Within r2SCAN+rVV10 + transition-state theory with a kT/h prefactor, oxygen vacancy near the HfSiO4/Si(001) interface (0.4 Å into the amorphous HfSiO4 from interface 1, the upper (001) face of Si against HfSiO4, total charge 0, reaction: the O vacancy + H2 → 2 H on its cations) (remark: one path at one site in one model; not checked against measurements) is found to have a log10(kf/s⁻¹) with zero-point energy correction at 125 °C of 4.2, a log10(kf/s⁻¹) with zero-point energy correction at 400 °C of 8.0, a log10 of the backward rate constant in s⁻¹, including ZPE correction, at 125 °C of 1.3 and a log10 of the backward rate constant in s⁻¹, including ZPE correction, at 400 °C of 6.3.
V_O near the Al2O3/InP(001) interface (In-terminated InP) (5.8 Å into the amorphous Al2O3 from interface 1, the upper cation-terminated (001) face of InP against Al2O3, total charge +1, reaction: H in the O vacancy → the vacancy + H on a nearby anion) was studied in r2SCAN + transition-state theory with a kT/h prefactor (remark: one path at one site in one model; not checked against measurements), where its log10(kf/s⁻¹) with zero-point energy correction at 125 °C equals -16.4 and its log10(kf/s⁻¹) with zero-point energy correction at 400 °C equals -4.2.
an intact Si-Si bond near the interface of SiO2 atop strain-relaxed Si0.25Ge0.75(001) (0.7 Å into the Si0.25Ge0.75 from interface 2, total charge 0, reaction: Si-Si + HF → Si-F + H-Si) was studied in r2SCAN + transition-state theory with a kT/h prefactor (remark: one path at one site in one model; an end point may not be fully relaxed; not checked against measurements), where its log10(kf/s⁻¹) with zero-point energy correction at 125 °C equals -5.7, its log10(kf/s⁻¹) with zero-point energy correction at 400 °C equals 2.1, its log10 of the backward rate constant in s⁻¹, including ZPE correction, at 125 °C equals -8.2 and its log10 of the backward rate constant in s⁻¹, including ZPE correction, at 400 °C equals 0.6.
Within HSE06 + transition-state theory with a kT/h prefactor, a vacant O site near the interface of (001)-oriented monoclinic HfO2 on amorphous SiO2 (2.2 Å into the amorphous SiO2 from interface 1, total charge 0, reaction: among the atoms of Si-Si + NH3, a step that breaks Si-Si and N-H and forms Hf-O, Hf-N, Hf-O, Si-O and Si-H) (remark: one path at one site in one model; a more direct path may be much lower; not checked against measurements) is found to have a log10(kf/s⁻¹) with zero-point energy correction at 125 °C of 3.8, a log10(kf/s⁻¹) with zero-point energy correction at 400 °C of 7.8, a log10 of the backward rate constant in s⁻¹, including ZPE correction, at 125 °C of -25.9 and a log10 of the backward rate constant in s⁻¹, including ZPE correction, at 400 °C of -9.8.
a near-interface Ge dangling bond with three Ge back-bonds at GeO2/Ge(001) (0.9 Å into the Ge from interface 1, total charge 0, reaction: Ge-H + HCl → Ge-Cl + H2) was studied in r2SCAN + transition-state theory with a kT/h prefactor (remark: one path at one site in one model; not checked against measurements), where its log10(kf/s⁻¹) with zero-point energy correction at 125 °C equals -7.3, its log10(kf/s⁻¹) with zero-point energy correction at 400 °C equals 1.2, its log10 of the backward rate constant in s⁻¹, including ZPE correction, at 125 °C equals 0.3 and its log10 of the backward rate constant in s⁻¹, including ZPE correction, at 400 °C equals 5.7.
Within r2SCAN + transition-state theory with a kT/h prefactor, an N vacancy near the interface of pseudomorphic Al0.25Ga0.75N on GaN(0001) (6.2 Å into the GaN from interface 2, the N face, (000-1), of GaN against Al0.25Ga0.75N, total charge +2, reaction: H in the N vacancy → the vacancy + H on a nearby anion) (remark: one path at one site in one model; not checked against measurements) is found to have a log10(kf/s⁻¹) with zero-point energy correction at 125 °C of -16.3 and a log10(kf/s⁻¹) with zero-point energy correction at 400 °C of -4.1.
an O vacancy near the SiO2/Si0.75Ge0.25(001) interface, Si0.75Ge0.25 coherently strained to Si (0.9 Å into the Si0.75Ge0.25 from interface 1, total charge 0, reaction: Si-Si + H2O → Si-OH + H-Si) was studied in r2SCAN+rVV10 + transition-state theory with a kT/h prefactor (remark: one path at one site in one model; the bonds that change differ from those named; the reactants have a lower arrangement; not checked against measurements), where its log10(kf/s⁻¹) with zero-point energy correction at 125 °C equals 9.2 and its log10(kf/s⁻¹) with zero-point energy correction at 400 °C equals 11.0.
the interface of SiO2 on Si0.5Ge0.5(001) (strained to match Si) with a nearby Si dangling bond whose three back bonds go to Ge, O and Si (0.7 Å into the Si0.5Ge0.5 from interface 2, total charge -1, reaction: Si-H → H in one of that atom's back bonds) was studied in HISS + transition-state theory with a kT/h prefactor (remark: one path at one site in one model; a carrier stays in the bands, so the reacting atoms have another charge; the same calculation in HSE06 missed its lab check), where its log10(kf/s⁻¹) with zero-point energy correction at 125 °C equals -13.8 and its log10(kf/s⁻¹) with zero-point energy correction at 400 °C equals -2.6.
Within HISS + transition-state theory with a kT/h prefactor, the oxygen monovacancy in the near-interface region of HfO2/SiO2 on (001) Si0.75Ge0.25 under Si-matched in-plane strain (2.6 Å into the amorphous SiO2 from interface 1, the upper (001) face of Si0.75Ge0.25 against SiO2, total charge 0, reaction: among the atoms of Si-Si + H2O, a step that breaks Si-H and O-H and forms Si-H and O-H) (remark: one path at one site in one model; a more direct path may be much lower; not checked against measurements) is found to have a log10(kf/s⁻¹) with zero-point energy correction at 125 °C of -27.9, a log10(kf/s⁻¹) with zero-point energy correction at 400 °C of -11.0, a log10 of the backward rate constant in s⁻¹, including ZPE correction, at 125 °C of -28.2 and a log10 of the backward rate constant in s⁻¹, including ZPE correction, at 400 °C of -11.2.
an O DB with two Hf back bonds near the amorphous HfO2/monolayer WS2 interface (1.5 Å into the amorphous HfO2 from interface 2, total charge 0, reaction: O-H → bare O + H on a nearby anion) was studied in HSE06+D3(BJ) + transition-state theory with a kT/h prefactor (remark: one path at one site in one model; not checked against measurements), where its log10(kf/s⁻¹) with zero-point energy correction at 125 °C equals 8.3 and its log10(kf/s⁻¹) with zero-point energy correction at 400 °C equals 10.4.
an O vacancy near the SiO2 interface on the polar faces of 4H-SiC (model 3) (0.6 Å into the amorphous SiO2 from interface 2, the C face, (000-1), of 4H-SiC against SiO2, total charge 0, reaction: Si-C + H2 → Si-H + H-C) was studied in RPBE + transition-state theory with a kT/h prefactor (remark: one path at one site in one model; may include a change elsewhere in the stack; not checked against measurements), where its log10(kf/s⁻¹) with zero-point energy correction at 125 °C equals -22.5, its log10(kf/s⁻¹) with zero-point energy correction at 400 °C equals -7.8, its log10 of the backward rate constant in s⁻¹, including ZPE correction, at 125 °C equals -12.8 and its log10 of the backward rate constant in s⁻¹, including ZPE correction, at 400 °C equals -2.1.
Within r2SCAN + transition-state theory with a kT/h prefactor, near-interface Si dangling bond (back bonds: 2 Si, 1 O) in HfO2 on Si(001) (0.4 Å into the Si from interface 1, the upper (001) face of Si against HfO2, total charge 0, reaction: Si-H + H′2 → Si-H′ + HH′) (remark: one path at one site in one model; the same calculation in HSE06 missed its lab check) is found to have a log10(kf/s⁻¹) with zero-point energy correction at 125 °C of -12.6 and a log10(kf/s⁻¹) with zero-point energy correction at 400 °C of -1.9.
Within HSE06 + transition-state theory with a kT/h prefactor, missing O atom near the interface of amorphous Hf0.5Zr0.5O2 with amorphous SiO2 (5.6 Å into the amorphous Hf0.5Zr0.5O2 from interface 1, total charge +1, reaction: H in the O vacancy → the vacancy + H on a nearby anion) (remark: one path at one site in one model; an end point may not be fully relaxed; may include a change elsewhere in the stack; not checked against measurements) is found to have a log10(kf/s⁻¹) with zero-point energy correction at 125 °C of -19.0, a log10(kf/s⁻¹) with zero-point energy correction at 400 °C of -5.7, a log10 of the backward rate constant in s⁻¹, including ZPE correction, at 125 °C of 8.7 and a log10 of the backward rate constant in s⁻¹, including ZPE correction, at 400 °C of 10.7.
an O vacancy near the interface of SiO2 on the polar faces of GaN (1.1 Å into the amorphous SiO2 from interface 2, the N face, (000-1), of GaN against SiO2, total charge 0, reaction: Si-Si + a free H atom → Si• + H-Si, or a bridge of H) was studied in RPBE + transition-state theory with a kT/h prefactor (remark: one path at one site in one model; not checked against measurements), where its log10(kf/s⁻¹) with zero-point energy correction at 125 °C equals 5.8, its log10(kf/s⁻¹) with zero-point energy correction at 400 °C equals 8.9, its log10 of the backward rate constant in s⁻¹, including ZPE correction, at 125 °C equals -3.8 and its log10 of the backward rate constant in s⁻¹, including ZPE correction, at 400 °C equals 3.3.
Within HSE06 + transition-state theory with a kT/h prefactor, an N DB with two Ga back bonds and one Al back bond near the SiO2/Al0.25Ga0.75N interfaces on the polar faces (0.8 Å into the Al0.25Ga0.75N from interface 2, the N face, (000-1), of Al0.25Ga0.75N against SiO2, total charge 0, reaction: N-H → bare N + H on a nearby anion) (remark: one path at one site in one model; not checked against measurements) is found to have a log10(kf/s⁻¹) with zero-point energy correction at 125 °C of -3.1 and a log10(kf/s⁻¹) with zero-point energy correction at 400 °C of 3.7.
near-interface Ge dangling bond (back bonds: 2 Ge, 1 O) in Al2O3 on Ge(001) (0.3 Å into the Ge from interface 2, the lower (001) face of Ge against Al2O3, total charge 0, reaction: Ge-H + H′2 → Ge-H′ + HH′) was studied in r2SCAN + transition-state theory with a kT/h prefactor (remark: one path at one site in one model; more than one step, with one saddle converged; not checked against measurements), where its log10(kf/s⁻¹) with zero-point energy correction at 125 °C equals -7.7, its log10(kf/s⁻¹) with zero-point energy correction at 400 °C equals 0.9, its log10 of the backward rate constant in s⁻¹, including ZPE correction, at 125 °C equals -7.7 and its log10 of the backward rate constant in s⁻¹, including ZPE correction, at 400 °C equals 0.9.
an N DB with two Ga back bonds and one Al back bond near the Si3N4/Al0.25Ga0.75N interfaces on the polar faces (0.8 Å into the Al0.25Ga0.75N from interface 2, the N face, (000-1), of Al0.25Ga0.75N against Si3N4, total charge 0, reaction: N-H + H′2 → N-H′ + HH′) was studied in r2SCAN + transition-state theory with a kT/h prefactor (remark: one path at one site in one model; more than one step, with one saddle converged; not checked against measurements), where its log10(kf/s⁻¹) with zero-point energy correction at 125 °C equals -7.6, its log10(kf/s⁻¹) with zero-point energy correction at 400 °C equals 1.0, its log10 of the backward rate constant in s⁻¹, including ZPE correction, at 125 °C equals -7.6 and its log10 of the backward rate constant in s⁻¹, including ZPE correction, at 400 °C equals 1.0.
an O vacancy near the interface of orthorhombic HfO2(100) on amorphous Al2O3 (0.7 Å into the amorphous Al2O3 from interface 1, total charge +1, reaction: H in the O vacancy → the vacancy + H on a nearby anion) was studied in r2SCAN + transition-state theory with a kT/h prefactor (remark: one path at one site in one model; an end point may not be fully relaxed; not checked against measurements), where its log10(kf/s⁻¹) with zero-point energy correction at 125 °C equals -34.5 and its log10(kf/s⁻¹) with zero-point energy correction at 400 °C equals -14.9.
Within HSE06 + transition-state theory with a kT/h prefactor, missing O atom near the interface of amorphous Al2O3 with amorphous SiO2 (1.2 Å into the amorphous Al2O3 from interface 2, total charge +1, reaction: H in the O vacancy → the vacancy + H on a nearby anion) (remark: one path at one site in one model; may include a change elsewhere in the stack; more than one step, with one saddle converged; not checked against measurements) is found to have a log10(kf/s⁻¹) with zero-point energy correction at 125 °C of -19.0, a log10(kf/s⁻¹) with zero-point energy correction at 400 °C of -5.7, a log10 of the backward rate constant in s⁻¹, including ZPE correction, at 125 °C of -2.2 and a log10 of the backward rate constant in s⁻¹, including ZPE correction, at 400 °C of 4.2.
Within HSE06 + transition-state theory with a kT/h prefactor, a host O atom near the a-SiO2/β-Ga2O3(-201) interface (1.0 Å into the β-Ga2O3 from interface 1, total charge +1, reaction: O-H → H on another O, sought towards the channel's middle) (remark: one path at one site in one model; not checked against measurements) is found to have a log10(kf/s⁻¹) with zero-point energy correction at 125 °C of -10.9, a log10(kf/s⁻¹) with zero-point energy correction at 400 °C of -1.0, a log10 of the backward rate constant in s⁻¹, including ZPE correction, at 125 °C of -10.3 and a log10 of the backward rate constant in s⁻¹, including ZPE correction, at 400 °C of -0.6.
Within r2SCAN + transition-state theory with a kT/h prefactor, a Ga dangling bond (backed by three As) near the interface of Al2O3 on In0.5Ga0.5As(110) (0.8 Å into the In0.5Ga0.5As from interface 2, the lower (110) face of In0.5Ga0.5As against Al2O3, total charge +1, reaction: Ga-H + H in a bond of the channel → bare Ga + H2) (remark: one path at one site in one model; the bonds that change differ from those named; not checked against measurements) is found to have a log10(kf/s⁻¹) with zero-point energy correction at 125 °C of 3.5, a log10(kf/s⁻¹) with zero-point energy correction at 400 °C of 7.6, a log10 of the backward rate constant in s⁻¹, including ZPE correction, at 125 °C of -0.2 and a log10 of the backward rate constant in s⁻¹, including ZPE correction, at 400 °C of 5.4.